compound  space group  system  method  remark  result
anatase titanium dioxide  I4_1/amd  Ni incorporated on the Ti sublattice (Ni(Ti)), charge -2, spin 1, about D2d symmetry, nucleus: Ti with 6 O at 1.83 to 2.00 Å, 3.74 Å from the atom with the most spin, mean of 4 alike  r2SCAN on HSE06 geometries  hardly checked against measurements for such a metal; in a test radical the isotropic part was over 25% off the all-electron value  A_iso(⁴⁷Ti) -0.58 MHz; dipolar hyperfine constant T for ⁴⁷Ti (A∥ = a_iso + 2T) -0.22 MHz
interstitially incorporated B in amorphous Ta2N  -  relaxed from the largest voids, mean over sites  DFT (r2SCAN)  not checked against measurements; a learned potential made the glass; an estimate, as the glass settled further at some sites  solution energy referenced to bulk B -0.43 eV
a-Al2O3 on a-InGaZnO4  -  Zn atom (bonded to 4 O at 1.98 to 2.17 Å and 1 F at 2.19 Å; bonded to the added F; 7.0 Å into the amorphous InGaZnO4 from the other interface) at an O vacancy with added F (charge +1; 6.3 Å into the amorphous InGaZnO4 from the interface) in a stack  hybrid DFT (HSE06)  one small model of the interface  ground-state IAO charge of Zn 1.52 e
AlGa3P4  P-43m  Ag incorporated on the Al sublattice (Ag(Al)), an ordered alloy  DFT (r2SCAN)  -  nearest-neighbour distance dNN of Ag (neighbour: P), charge +1 2.47 Å; Ag off-site displacement, q = +1 0.01 Å; nearest-neighbour distance dNN of Ag (neighbour: P), charge -1 2.43 Å; Ag off-site displacement, q = -1 0.02 Å; nearest-neighbour distance dNN of Ag (neighbour: P), charge -2 2.43 Å; Ag off-site displacement, q = -2 0.01 Å
HCOOH* → CHOH* + O* step on iridium(111) carrying 2.5 preadsorbed N,N'-dimethylacetamidinate (Me-amd) ligands per nm²  -  1.61 nm² cell, Me-amd: N,N'-dimethylacetamidinate  harmonic transition-state theory on r2SCAN+rVV10//rev-vdW-DF2  the same calculation in rev-vdW-DF2 missed its lab check on clean surfaces' barriers; any barrier to entering the layer is left out  log10 of the unblocked reaction probability per gas-surface encounter at 300 °C (no blocking by the layer) -4.0
otherwise H-covered Ge(110)  -  reaction Si3H8(g) → Si3H7* + H* (dissociative adsorption) at two bonded surface atoms (bare Ge and bare Ge), 1.36 nm² cell  RPBE//r2SCAN+rVV10  r2SCAN+rVV10 missed its lab check on barriers; a lower path may exist  activation energy from the adsorbed state 0.88 eV; ETS relative to separated reactants 1.21 eV; ΔE‡_rev 1.89 eV; energetic span of the reaction path (largest rise from any state to a later one) 1.21 eV
diamond cubic Si  Fd-3m  Ga on Si's site next to Zn on Si's site, net spin 1 μB at charge 0 and 0 μB at charge -1  HISS  such values missed their lab check  vertical emission energy for radiative electron capture at charge state 0 0.93 eV; E_opt (vertical), electron photoionization to the conduction band from charge -1 1.21 eV; vertical optical emission energy, defect to valence band, charge -1 before capture 0.21 eV; Franck-Condon photoionization energy for hole release from charge 0 0.49 eV
sulfur-doped germanium (Fd-3m) with a substitutional dopant concentration of 6.8×10²⁰ cm⁻³ (1.56 at.%)  -  periodic array of neutral dopants, at the undoped r2SCAN lattice, no spin-orbit coupling, conduction band edge taken at L  DFT (r2SCAN)  not checked against measurements; its carriers are neither clearly free nor bound  impurity potential seen by electrons 0.02 eV from EC at a crystal momentum transfer of 0.96 Å⁻¹ (rms matrix element × V_cell) 200 eV Å³
one carbon atom introduced into the amorphous Ti47N33O20 structure  -  in one cell, at the highest saddle of the easiest endless path, with nearby atoms N 1.83, Ti 1.95, Ti 1.96, Ti 2.11, Ti 2.13 Å away, without zero-point energy  DFT (r2SCAN)  not checked against measurements; an unconverged hop may be higher; the chain of hops may not join up in DFT; for H in metallic glasses such barriers are mostly above the measured ones; a learned potential made the glass  Q_perm per atom, from diamond 3.26 eV
alpha-cristobalite SiO2 (101) surface carrying 4.9 × 10¹⁴ single silanols/cm²  -  band of the symmetric C-H stretch of CH3 bonded to N (2 modes per cell) at the reacting site after the step O-SiMe3* + Sn(NMe2)4 → O-Sn(NMe2)3* + SiMe3(NMe2) (earlier: SiMe3(NMe2) binds at O-H and loses NMe2 as HNMe2), 1.6 nm² cell  DFT (PBEsol)  the product may have lower forms  mean bond distance of the stretching bonds 1.109 Å
cubic boron arsenide  -  Ge diffusing interstitially, path: the lowest for long-range travel, charge 0  DFT (r2SCAN)  it may have changed its form; not checked against measurements  migration energy at +1% strain under uniaxial stress along [110], most favorable orientation 2.027 eV
polar orthorhombic (Pca21) Hf0.5Zr0.5O2 with Ba on 3.12% of the cation sites and compensating vacancies on 1.56% of the O sites  -  (111) film at 0% biaxial strain, one quasi-random Zr16Hf15BaO63 cell, uniform polarization reversal with the polar and spacer layers swapping roles  DFT (r2SCAN)  not checked against measurements  ferroelectric switching barrier 63.8 meV per formula unit; energy of the switched state relative to the initial state, with the dopant sites unchanged 26.1 meV per formula unit; ½ΔP on switching, c-axis component 47.1 μC cm⁻²